First-principles data

At the ωB97M-V//PBE0-D3(BJ) level, the gas-phase reaction BH2(CF3) → BH + CHF3 (remark: not checked against measurements) shows an activation enthalpy at 298 K (one step) of 405.6 kJ/mol, a Gibbs energy of activation at 298 K and 1 bar (one step) of 404 kJ/mol, a Gibbs energy of activation at 500 K and 1 bar (one step) of 404 kJ/mol and a Gibbs energy of activation at 700 K and 1 bar (one step) of 403 kJ/mol. At the CCSD(T)//PBE0-D3(BJ) level, the gas-phase reaction Mg(Me-amd)2 + H2O → Mg(OH)(Me-amd) + HMe-amd (Me-amd: N,N'-dimethylacetamidinato) (remark: not checked against measurements; the saddle lies below the separated products; the reactants first form a complex; the barrier from the reactants' complex may be much higher) shows an activation enthalpy at 298 K (one step, from separated reactants) of -42.7 kJ/mol. According to PBE0-D3(BJ), the gas-phase reaction SeH(vinyl) → Se + C2H4 (remark: not checked against measurements; the products need a change of spin) has an activation enthalpy at 298 K (one step) of 170.4 kJ/mol and an activation entropy at 298 K and 1 bar (one step) of 2 J/(mol K). At the ωB97M-V//PBE0-D3(BJ) level, the gas-phase reaction TaEt5 + H2O → TaEt4(OH) + C2H6 (remark: not checked against measurements; the barrier from the reactants' complex may be much higher) shows an activation enthalpy at 298 K (one step, from separated reactants) of 13.5 kJ/mol, a Gibbs energy of activation at 298 K and 1 bar (one step, from separated reactants) of 60 kJ/mol, a Gibbs energy of activation at 500 K and 1 bar (one step, from separated reactants) of 92 kJ/mol and a Gibbs energy of activation at 700 K and 1 bar (one step, from separated reactants) of 123 kJ/mol. According to CCSD(T)//PBE0-D3(BJ), the gas-phase reaction Zr(MeCp)(NMe2)3 → Zr(MeCp)H(NMe2)2 + MeN=CH2 (remark: not checked against measurements; the saddle lies below the separated products) has an activation enthalpy at 298 K (one step) of 174.0 kJ/mol. At the ωB97M-V//ωB97X-D3(BJ) level, the gas-phase reaction SiCl3(CH2CH2CH3) + SiH(OSiH3)3 → Si(OSiH3)3(SiCl2(CH2CH2CH3)) + HCl (second reactant: a molecular model of a hydride; surface modeled: silica) (remark: not checked against measurements) shows an activation enthalpy at 298 K (from separated reactants, singlet path) of 238.2 kJ/mol. According to rev-vdW-DF2//PBE0-D3(BJ), the gas-phase reaction Al(N(CH3)2)2(hfac) → AlH(N(CH3)2)(hfac) + CH3NCH2 (hfac: hexafluoroacetylacetonate) (remark: the same calculation in ωB97M-V missed its lab check on main-group barriers) has an activation enthalpy at 298 K (one step) of 202.8 kJ/mol. According to PBE0-D3(BJ)//ωB97X-D3(BJ), the gas-phase formation of Rh(HCOO)Cl2 and HCl from RhCl3 and HCOOH by protonolysis (remark: the same calculation in ωB97M-V missed its lab check on activation energies; a ground state's spin is unsure) has an activation enthalpy at 298 K (from separated reactants, singlet path) of -20.5 kJ/mol. At the ωB97M-V//ωB97X-D3(BJ) level, the gas-phase oxidative addition CoCp(CO) + H2O → CoHCp(OH)(CO) (remark: this method missed its lab check on activation energies) shows an activation enthalpy at 298 K (from separated reactants, singlet path) of 109.6 kJ/mol. According to r²SCAN-D4//PBE0-D3(BJ), the gas-phase reaction Cu(acac)2 + HF → CuF(acac) + Hacac (acac: acetylacetonato) (remark: not checked against measurements; the saddle lies below the separated products; the barrier from the reactants' complex may be much higher) has an activation enthalpy at 298 K (one step, from separated reactants) of 6.9 kJ/mol. At the ωB97M(2)//PBE0-D3(BJ) level, the gas-phase reaction CrO2(OiPr)2 → CrO2(OH)(OiPr) + propene (remark: not checked against measurements) shows an activation enthalpy at 298 K (one step) of 222.8 kJ/mol. According to r²SCAN-D4//PBE0-D3(BJ), the gas-phase reaction GeH3(NEt2) → GeH3(NHEt) + C2H4 (remark: not checked against measurements) has an activation enthalpy at 298 K (one step) of 253.6 kJ/mol. At the PBE0-D3(BJ)//ωB97X-D3(BJ) level, the gas-phase reaction Si(CH3)3(OCH3) + Si(NH2)(OSiH3)3 → Si(CH3)3(NHSi(OSiH3)3) + CH3OH (second reactant: a molecular model of an amino group on oxide; surface modeled: silicon oxynitride) (remark: not checked against measurements) shows an activation enthalpy at 298 K (from separated reactants, singlet path) of 128.7 kJ/mol. According to rev-vdW-DF2//PBE0-D3(BJ), the gas-phase reaction Ti(N(CH3)2)4 → Ti(CH3NCH2)(N(CH3)2)2 + HN(CH3)2 (remark: the same calculation in ωB97M-V missed its lab check on main-group barriers; the saddle lies below the separated products) has an activation enthalpy at 298 K (one step) of 131.1 kJ/mol. At the CCSD(T)//PBE0-D3(BJ) level, the gas-phase reaction BiH2(NEt2) → BiH3 + EtN=CHMe (remark: not checked against measurements) shows an activation enthalpy at 298 K (one step) of 248.4 kJ/mol. At the CCSD(T)//ωB97M-V level, the gas-phase reaction Ge(OEt)2 → GeH(OEt) + MeCHO (remark: not checked against measurements; the saddle lies below the separated products) shows an activation enthalpy at 298 K (one step) of 149.6 kJ/mol. According to PBE0-D3(BJ), the gas-phase reaction Sn(hmds)2 + NH3 → Sn(NH2)(hmds) + SiMe3(NHSiMe3) (hmds: bis(trimethylsilyl)amido) (remark: not checked against measurements; the saddle lies below the separated products; the barrier from the reactants' complex may be much higher) has an activation enthalpy at 298 K (one step, from separated reactants) of -0.4 kJ/mol and an activation entropy at 298 K and 1 bar (one step, from separated reactants) of -163 J/(mol K). At the ωB97M-V//ωB97X-D3(BJ) level, the gas-phase formation of SiH3OCH3 and HN(CH3)2 from SiH3N(CH3)2 and CH3OH by protonolysis (remark: this method missed its lab check on activation energies) shows an activation enthalpy at 298 K (from separated reactants, singlet path) of 51.3 kJ/mol. At the r²SCAN-D4//ωB97X-D3(BJ) level, the gas-phase ligand exchange SiHCl3 + Al(C2H5)3 → SiCl3CH2CH3 + AlH(C2H5)2 (remark: not checked against measurements) shows an activation enthalpy at 298 K (from separated reactants, singlet path) of 60.6 kJ/mol. According to ωB97M-V//PBE0-D3(BJ), the gas-phase reaction MoBr4 + SiH4 → MoHBr3 + SiH3Br (remark: not checked against measurements; oxidative addition wasn't searched) has an activation enthalpy at 298 K (one step, from separated reactants) of 94.3 kJ/mol, a Gibbs energy of activation at 298 K and 1 bar (one step, from separated reactants) of 133 kJ/mol, a Gibbs energy of activation at 500 K and 1 bar (one step, from separated reactants) of 160 kJ/mol and a Gibbs energy of activation at 700 K and 1 bar (one step, from separated reactants) of 186 kJ/mol. At the ωB97M-V//ωB97X-D3(BJ) level, the gas-phase abstraction reaction of SiH2Cl2 with SiCl3 to give SiH2Cl and SiCl4 (remark: this method missed its lab check on activation energies) shows an activation enthalpy at 298 K (from separated reactants, doublet path) of 74.5 kJ/mol. According to r²SCAN-D4//ωB97X-D3(BJ), the ligand-exchange pathway from SiF4 + AlH3 to SiHF3 + AlH2F in the gas phase (remark: not checked against measurements) has an activation enthalpy at 298 K (from separated reactants, singlet path) of -17.3 kJ/mol. According to PW6B95-D3(BJ)//ωB97X-D3(BJ), the gas-phase reaction Al(CH3CH(CH3)O)(CH3)2 + Si(CH3)(OSiH3)3 → Al(CH3)3 + Si(OSiH3)3(OCH(CH3)2) (second reactant: a molecular model of a methyl; surface modeled: a low-k organosilicate) (remark: not checked against measurements; another of the model's groups binds in the highest saddle, which may lie too low) has an activation enthalpy at 298 K (from separated reactants, singlet path) of 40.5 kJ/mol. According to ωB97M(2)//PBE0-D3(BJ), the gas-phase reaction GeCl3(NHiPr) → GeHCl3 + HN=CMe2 (remark: not checked against measurements) has an activation enthalpy at 298 K (one step) of 270.4 kJ/mol. According to CCSD(T)//PBE0-D3(BJ), the gas-phase reaction AlBr3 + H2O → AlBr2(OH) + HBr (remark: not checked against measurements; the saddle lies below the separated products; the reactants first form a complex; the barrier from the reactants' complex may be much higher) has an activation enthalpy at 298 K (one step, from separated reactants) of -11.5 kJ/mol. At the ωB97M-V//ωB97X-D3(BJ) level, the gas-phase formation of Mo(NH2NH)F5 and HF from MoF6 and N2H4 by protonolysis (remark: this method missed its lab check on activation energies) shows an activation enthalpy at 298 K (from separated reactants, singlet path) of 29.1 kJ/mol. According to ωB97M-V, the gas-phase reaction WBr4 + H2 → WHBr3 + HBr (remark: not checked against measurements; oxidative addition wasn't searched) has an activation enthalpy at 298 K (one step, from separated reactants) of 114.7 kJ/mol, a Gibbs energy of activation at 298 K and 1 bar (one step, from separated reactants) of 144 kJ/mol, a Gibbs energy of activation at 500 K and 1 bar (one step, from separated reactants) of 165 kJ/mol, a Gibbs energy of activation at 700 K and 1 bar (one step, from separated reactants) of 185 kJ/mol and an activation entropy at 298 K and 1 bar (one step, from separated reactants) of -100 J/(mol K). At the PBE0-D3(BJ)//ωB97X-D3(BJ) level, the gas-phase reaction Si(CH3)2(N(CH3)2)2 + Si(OCH3)(OSiH3)3 → Si(CH3)2(N(CH3)2)(OSi(OSiH3)3) + N(CH3)3 (second reactant: a molecular model of a methoxy group; surface modeled: silica) (remark: not checked against measurements) shows an activation enthalpy at 298 K (from separated reactants, singlet path) of 264.2 kJ/mol. According to PW6B95-D3(BJ)//ωB97X-D3(BJ), the gas-phase oxidative addition of SiH2Cl2 to Mo(CO)5 to form Mo(SiH2Cl)Cl(CO)5 (remark: the same calculation in ωB97M-V missed its lab check on activation energies) has an activation enthalpy at 298 K (from separated reactants, singlet path) of 7.9 kJ/mol. According to PBE0-D3(BJ)//ωB97X-D3(BJ), the gas-phase abstraction reaction of MoI4 with SiH3 to give MoI3 and SiH3I (remark: the same calculation in ωB97M-V missed its lab check on activation energies) has an activation enthalpy at 298 K (from separated reactants, quartet path) of -69.7 kJ/mol. According to ωB97M-V//PBE0-D3(BJ), the gas-phase reaction Al(iPr)3 + HF → Al(iPr)2F + C3H8 (remark: not checked against measurements; the reactants first form a complex; the barrier from the reactants' complex may be much higher) has an activation enthalpy at 298 K (one step, from separated reactants) of -29.8 kJ/mol, a Gibbs energy of activation at 298 K and 1 bar (one step, from separated reactants) of 18 kJ/mol, a Gibbs energy of activation at 500 K and 1 bar (one step, from separated reactants) of 49 kJ/mol and a Gibbs energy of activation at 700 K and 1 bar (one step, from separated reactants) of 81 kJ/mol. At the ωB97M-V//ωB97X-D3(BJ) level, the gas-phase reaction Ru(dmbd)(CO)2 + Si(OH)(NH2)3 → RuH(OSi(NH2)3)(dmbd)(CO)2 (second reactant: a molecular model of a silanol on nitride; surface modeled: silicon nitride; dmbd: 2,3-dimethylbutadiene) (remark: not checked against measurements; part of the path wasn't followed, so the barrier may be higher) shows an activation enthalpy at 298 K (from separated reactants, singlet path) of 73.0 kJ/mol.